First-principles data

crystal; space group; case; method; remark; result; experiment
Zr4CN; Cmmm; neutral N-on-C antisite, 24-atom cell; PBE; -; density of states within about 0.4 eV of the Fermi energy 0.568 states/eV per atom; -
M-YNbO4; -; (110) surface, 9.6 Å thin film; PBE; -; theoretical lowest direct bandgap 3.662 eV; bulk YNbO4 (C2/c): optical gap = 4.3 eV (luminescence excitation spectrum)
orthorhombic ordered InP0.75As0.25; Amm2; point defect V_As×, relative to the pure elements, supercell of 32 atoms; PBEsol; -; E_f 2.39 eV; -
IrPt2Al4; Cm; -; LDA; doubtful: it includes the strain energy of another functional's geometry; ΔH_mix relative to Ir3Al4 (C2/m) and Pt3Al4 (C2/m) 7.342 meV per atom; -
orthorhombic Cs2SnBr2I4; Imm2; (110) surface, 6.9 Å thin film; PET-OMat-S (machine-learned potential); -; E_surf 0.03 J/m2; -
NaBiF6; Fm-3m; (001) surface, 4.3 Å film; PBEsol; -; electron affinity (EA) 6.50 eV; -
cubic La3Ac; Pm-3m; -; PET-OMat-S (machine-learned potential); -; E_form 0.01 eV/atom; -
tetragonal Li2AlGaTe4; I-4; -; PBEsol; -; mean atomic volume 29.5 Å3/atom; -
monoclinic HfSnS2Se2; Cm; -; PET-OMAD-S (machine-learned potential); -; bulk modulus 38 GPa; -
zinc-blende GaSb; -; -; PBE+D4; -; mean atomic volume 28.5 Å3/atom; -
rhombohedral TiBiFeRuO6; R3; -; r2SCAN; doubtful: it includes the strain energy of another functional's geometry; ΔH_mix relative to TiBiRu2O6 (R3) and TiBiFe2O6 (R3) -11.07 meV per atom; -
tetragonal Ga4P2SbAs; I-4; -; r²SCAN+D3(BJ)-ATM; doubtful; "relative permittivity ε_r (electronic contribution, averaged over directions) 11.28; directionally averaged long-wavelength refractive index 3.358"; -
cubic Li2CdPb; Fm-3m; point defect In_Cd, sublattice concentration 1/8; PBE; doubtful: it includes the strain energy of another functional's geometry; ΔE_sub -0.09 eV; -
tetragonal TaTiRu2; P4/mmm; -; PBE; -; mean atomic volume 15.3 Å3/atom; -
GeSSe; -; two-dimensional structure; optB86b-vdW; doubtful; ionization potential (IP) 6.06 eV; -
Mo3Si; Fm-3m; Ga substituting for Si, 1 in 8; PBE; -; ΔE_sub 0.67 eV; -
rhombohedral Sc2AlGaO6; R3; -; PBEsol; -; "mass per unit volume 4.608 g/cm^3; mean NN distance 1.937 Å; cell length a 5.117 Å; c-axis lattice parameter 13.47 Å; average distance from Al to its 6 nearest neighbors 1.933 Å; average distance from Ga to its 6 nearest neighbors 2.014 Å"; -
orthorhombic ordered NiSi0.5Ge0.5; Pmc2_1; -; PBEsol; -; density of states within about 0.4 eV of the Fermi energy 0.307 states/eV per atom; -
tetragonal Co2P; I4/mmm; point defect V_P×, 24-atom supercell at +1.5% (001) epitaxial strain; PBEsol; doubtful; "density of states within about 0.4 eV of the Fermi energy 1.080 states/eV per atom; near-E_F spin polarization -28.42 %"; -
orthorhombic LiGe2N3; Cmc2_1; point defect C_N (4-fold site), sublattice concentration 1/18; PBEsol; -; "total magnetization of the cell 1 μB; largest single-site spin moment (m_max) 0.401 μB"; -
orthorhombic ordered Hf0.25Zr0.75N; Imm2; point defect V_Hf×, simulation box of 32 atoms; PBEsol; -; density of states within about 0.4 eV of the Fermi energy 0.270 states/eV per atom; -
trigonal Mo4S3Se3Te2; P3m1; -; PBE+D3(BJ); -; "cell length a 3.275 Å; c-axis lattice parameter 25.45 Å"; -
monoclinic LaYTa2O8; P2; point defect La_Ta× (site 2 of 2), relative to the pure elements, supercell of 24 atoms; MACE-MPA-0 (machine-learned potential); -; E_f 3.89 eV; -
Zr2N; P42/mnm; -; LDA; doubtful: it includes the strain energy of another functional's geometry; E_form -1.68 eV/atom; -
trigonal Si3Ge2Sn; P3m1; (11-20) surface, hydrogen-terminated film, 6.1 Å thick; SevenNet-0 (machine-learned potential); -; excess energy per unit surface area vs. the bulk and free H2 molecules 0.066 J/m2; -
TiMoSi2; -; (100) film, about 8 Å thick (on the ordered crystal's own axes), with Ta for the outermost Ti; PBE; -; density of states within about 0.2 eV of the Fermi energy 0.601 states/eV per atom; -
orthorhombic InAl2P2As; Imm2; -; r2SCAN; -; "relative permittivity ε_r (electronic contribution, averaged over directions) 8.411; directionally averaged long-wavelength refractive index 2.900"; -
trigonal CdHgSSe; P3m1; point defect V_Cd×, simulation box of 36 atoms; PBE; -; "mean radial displacement of the defect's first coordination shell (positive outward) -0.080 Å; displacement d_max of the most displaced host atom 0.235 Å"; -
monoclinic AgPS3; C2/m; (110) surface, 22.6 Å thin film; PBE0@PBE; -; theoretical bandgap 3.30 eV; -
trigonal WSiC2; P3m1; (11-20) surface, 4.6 Å thin film; PBEsol; -; E_surf 2.24 J/m2; -
GeSn2N4; P21/m; -; PET-OMat-S (machine-learned potential); -; mean atomic volume 15.6 Å3/atom; -
tetragonal CuMnSb; I-4m2; point defect Cd_Sb, sublattice concentration 1/8; PBEsol; -; "cell length a 4.246 Å; c-axis lattice parameter 5.891 Å; average bond length at the dopant site (4 nearest neighbors) 2.605 Å; change in average atomic volume -0.688 %"; -